r2SCAN gives hexagonal CoPd3 (space group P63/mmc) an E_form of 0.02 eV atom⁻¹.
r2SCAN+rVV10 gives monoclinic La3PtNTe (space group P21/m) an E_form of -1.48 eV atom⁻¹.
r2SCAN+rVV10 predicts that triclinic C22H20F12HgN4P2 (space group P-1) has an E_form of -0.69 eV atom⁻¹.
r2SCAN predicts that tetragonal VCoRh2 (space group P4/mmm) has an E_form of -0.29 eV atom⁻¹.
r2SCAN predicts that Ga4Se3 (space group Pnnm) has an E_form of -0.48 eV atom⁻¹.
r2SCAN+rVV10 gives monoclinic C10H8Br2Cl2CuN2 (space group P21/c) an E_form of -0.08 eV atom⁻¹.
r2SCAN gives tetragonal SrMg11 (space group I41/amd) an E_form of -0.03 eV atom⁻¹.
r2SCAN predicts that rhombohedral Zr2CP (space group R-3m) has an E_form of -1.23 eV atom⁻¹.
r2SCAN+U predicts that trigonal KNaPuF6 (space group P-31c) has an E_form of -3.49 eV atom⁻¹.
r2SCAN gives tetragonal CaZn4Sn3 (space group P4/mmm) an E_form of -0.11 eV atom⁻¹.
r2SCAN+U predicts that orthorhombic CuNiPtO4 (space group Imma) has an E_form of -0.87 eV atom⁻¹.
r2SCAN predicts that tetragonal TiRhAuZn (space group P4mm) has an E_form of -0.54 eV atom⁻¹.